DFT results

Pt4AuCu (P4/mmm) by EAM (force field) -> K_0 213 GPa
CrMoCo8 (P4/m) by GGA-PBEsol (remark: doubtful) -> K_0 238 GPa
ZrCu2Zn (Fm-3m) by PET-OMAD-S (machine-learned potential) -> K_0 127 GPa
In3Ga3Sb4As2 (P3m1) by PET-MAD-S 1.6+D3(BJ) (machine-learned potential) -> K_0 51 GPa
BaGe2Sn3 (P6/mmm) by GGA-PBEsol -> K_0 47 GPa
Ta4Nb2Mo3W3 (I4/mmm) by GGA-PBEsol -> K_0 251 GPa
La6Ti3O2 (I4/mmm) by MACE-MPA-0 (machine-learned potential) -> K_0 39 GPa
ZrSnPtS6 (Cm) by rVV10 -> K_0 39 GPa
B2 PdAl by PET-OMAD-S (machine-learned potential) -> K_0 154 GPa
MgScPdIn (F-43m) by PET-MAD-S 1.6 (machine-learned potential) -> K_0 79 GPa
Ag2CdGeTe4 (I-4) by PET-MAD-S 1.6 (machine-learned potential) -> K_0 43 GPa
In3GaSb4 (P-43m) by PET-MAD-S 1.6 (machine-learned potential) -> K_0 44 GPa